| Formula | Case | Theory | Remark | Mean distance from C to 2 N neighbours (for the defect's C) [Å] |
|---|---|---|---|---|
| β-silicon nitride | pair made of carbon incorporated on the silicon sublattice and hafnium incorporated on the silicon sublattice, charge -3, C1 symmetry | RPBE at r2SCAN's lattice | the defect has a further local mode, which wasn't calculated | 1.407 |